Calculated properties

Compound, Case, Theory, Remark, Energy relative to the wurtzite phase [meV per formula unit]
sphalerite-structure Ga0.75Sc0.25N:In (16.7 at.% of cations), "zero stress, one Ga28Sc12In8N48 special quasirandom structure (SQS)", HSE06 on r2SCAN+rVV10 geometries, not checked against measurements, 52.5
"rock salt Al0.83Sc0.17N whose anion sites are 6.25% O and whose cation sites are 2.08% vacant, the vacancies compensating the O", "zero stress, one Al39Sc8N45O3 special quasirandom structure (SQS)", HSE06 on r2SCAN+rVV10 geometries, the same calculation in r2SCAN+rVV10 missed its lab check, 188.6
"Zn/Zr co-doped zinc-blende GaN (8.33% Zn and 8.33% Zr, as fractions of cation sites)", "zero stress, one Ga40Zn4Zr4N48 special quasirandom structure (SQS)", DFT-LDA, not checked against measurements, 6.0
zinc blende GaN with Zn on 16.7% of the cation sites and Zr on 16.7% of the cation sites, "stress-free, one quasi-random Ga32Zn8Zr8N48 cell", DFT-LDA, not checked against measurements; sensitive to the k-mesh or electronic state, 10.8
rock salt AlN with Zn on 4.17% of the cation sites and Hf on 4.17% of the cation sites, "stress-free, one quasi-random Al44Zn2Hf2N48 cell", DFT-LDA, the same calculation in r2SCAN+rVV10 missed its lab check, 207.7
sphalerite-structure GaN:B (4.17 at.% of cations), "zero stress, one Ga46B2N48 special quasirandom structure (SQS)", r²SCAN, not checked against measurements, 11.2
sphalerite-structure AlN:B (8.33 at.% of cations), "zero stress, one Al44B4N48 special quasirandom structure (SQS)", GGA-PBEsol, not checked against measurements, 33.7
rock salt GaN with O on 6.25% of the anion sites and compensating vacancies on 2.08% of the cation sites, "stress-free, Ga47N45O3 cell", r²SCAN, the same calculation in r2SCAN+rVV10 missed its lab check, 884.8
zinc blende GaN with Mg on 25% of the cation sites and Si on 25% of the cation sites, "stress-free, one quasi-random Ga24Mg12Si12N48 cell", r²SCAN, not checked against measurements, 27.9
GaN in the NaCl (B1) structure with 6.25% germanium on the metal sites and compensating metal vacancies on 2.08% of them, "zero stress, one Ga44Ge3N48 special quasirandom structure (SQS)", r2SCAN+rVV10, this method missed its lab check, 824.4
"AlN in the flat-layer P6_3/mmc-type hexagonal structure (planarity imposed), 4.17% of cation sites occupied by B", "zero stress, one Al46B2N48 special quasirandom structure (SQS)", HSE06 on r2SCAN+rVV10 geometries, not checked against measurements, 255.1
rock salt AlN with Mg on 12.5% of the cation sites and Ti on 12.5% of the cation sites, "stress-free, one quasi-random Al36Mg6Ti6N48 cell", HSE06 on r2SCAN+rVV10 geometries, the same calculation in r2SCAN+rVV10 missed its lab check, 136.7